Formula & Space group & Functional & Result \\
\hline
tetragonal Sr$_2$AgZn$_3$Si$_4$ & P$\bar{4}$m2 & DFT (r2SCAN) & plasma frequency 4.60 eV; rms electron group velocity at E$_F$ 7.10 ×10⁵ m/s; ρ$_0$ × λ 18.8 ×10⁻¹⁶ Ω m²; lowest plasma frequency ω$_p$ 2.20 eV; maximum plasma energy ħω_p 5.42 eV; electrical resistivity times electron mean free path (ρ·λ) for transport along the best axis 13.9 ×10⁻¹⁶ Ω m² \\
Cs3KMg2F9 & P-3m1 & DFT (r2SCAN) & plasma frequency 0.61 eV; rms electron group velocity at E$_F$ 0.53 ×10⁵ m/s; ρ$_0$ × λ 75.7 ×10⁻¹⁶ Ω m²; lowest plasma frequency ω$_p$ 0.46 eV; maximum plasma energy ħω_p 0.67 eV; electrical resistivity times electron mean free path (ρ·λ) for transport along the best axis 64.9 ×10⁻¹⁶ Ω m² \\
orthorhombic Ti$_6$ZnIn$_5$ & Cmmm & DFT (r2SCAN) & plasma frequency 2.96 eV; rms electron group velocity at E$_F$ 4.39 ×10⁵ m/s; ρ$_0$ × λ 26.7 ×10⁻¹⁶ Ω m²; lowest plasma frequency ω$_p$ 1.90 eV; maximum plasma energy ħω_p 3.55 eV; electrical resistivity times electron mean free path (ρ·λ) for transport along the best axis 18.7 ×10⁻¹⁶ Ω m² \\
cubic LuPu$_2$O$_4$ & Fd$\bar{3}$m & r²SCAN+U & plasma frequency 0.35 eV; rms electron group velocity at E$_F$ 1.35 ×10⁵ m/s; ρ$_0$ × λ 747 ×10⁻¹⁶ Ω m²; spin polarization of the current 100 % \\
Ni5Pd7 & C2/m & DFT (r2SCAN) & plasma frequency 5.40 eV; rms electron group velocity at E$_F$ 4.39 ×10⁵ m/s; ρ$_0$ × λ 9.83 ×10⁻¹⁶ Ω m²; lowest plasma frequency ω$_p$ 4.96 eV; maximum plasma energy ħω_p 6.13 eV; electrical resistivity times electron mean free path (ρ·λ) for transport along the best axis 7.17 ×10⁻¹⁶ Ω m² \\
rhombohedral Zr$_2$Mo$_3$Co & R$\bar{3}$m & DFT (r2SCAN) & plasma frequency 3.31 eV; rms electron group velocity at E$_F$ 2.98 ×10⁵ m/s; ρ$_0$ × λ 14.5 ×10⁻¹⁶ Ω m²; lowest plasma frequency ω$_p$ 2.24 eV; maximum plasma energy ħω_p 3.73 eV; electrical resistivity times electron mean free path (ρ·λ) for transport along the best axis 11.7 ×10⁻¹⁶ Ω m² \\
Hf2FeCo & P4/mmm & DFT (r2SCAN) & plasma frequency 4.90 eV; rms electron group velocity at E$_F$ 5.86 ×10⁵ m/s; ρ$_0$ × λ 12.2 ×10⁻¹⁶ Ω m²; lowest plasma frequency ω$_p$ 4.87 eV; maximum plasma energy ħω_p 4.95 eV; electrical resistivity times electron mean free path (ρ·λ) for transport along the best axis 11.7 ×10⁻¹⁶ Ω m² \\
hexagonal Nb$_3$AsS$_3$ & P6$_3$/m & DFT (r2SCAN) & plasma frequency 2.12 eV; rms electron group velocity at E$_F$ 3.55 ×10⁵ m/s; ρ$_0$ × λ 40.7 ×10⁻¹⁶ Ω m²; lowest plasma frequency ω$_p$ 1.33 eV; maximum plasma energy ħω_p 3.15 eV; electrical resistivity times electron mean free path (ρ·λ) for transport along the best axis 18.8 ×10⁻¹⁶ Ω m² \\